Simulation summary

Formula; Symmetry; Functional; Shear modulus G [GPa]; Young modulus [GPa]
BaPtIn6; P4/mmm; r²SCAN; 27; 69
AsTeSe2; P1; r²SCAN; 3; 8
Ti5Mn7; P-3m1; r²SCAN; 69; 151
Zn2GaO2N; P6_3mc; r²SCAN; 62; 166
La3As2Cl; Immm; r²SCAN; 35; 89
ZnCoF6; R-3; r²SCAN; 32; 70
FeGaAl; I4mm; r²SCAN; 98; 231
Zr2Mn3Ni; P6_3/mmc; r²SCAN; 77; 186
Sc2MgCu3; P-3m1; r²SCAN; 43; 111
Sr3Pt3Si; C2/m; r²SCAN; 25; 64
La5Pb3Se; P6_3/mcm; r²SCAN; 31; 78
AgI2; C2/m; r²SCAN+rVV10; 8; 22
BaV3O8; P21/m; r²SCAN+U; 33; 86
TaNb2C2; C2/c; r²SCAN; 138; 348
HfTi2Ge; Cmcm; r²SCAN; 76; 192
ZrNb2C3; Immm; r²SCAN; 201; 489
Cu2CdSiSeS3; Cm; r²SCAN+rVV10; 29; 78
γ-Nb4N3; I4/mmm; r²SCAN; 157; 401
HgCdSe2; P-4m2; r²SCAN+rVV10; 13; 37
Ag2TeS3; Cc; r²SCAN; 12; 31
Ti5Al2C2N; R-3m; r²SCAN; 132; 313
SrPd2Bi2; P21/m; r²SCAN; 16; 44
YZrN; P-6m2; r²SCAN; 65; 164
Ce3HfSb5; P6_3/mcm; r²SCAN; 37; 92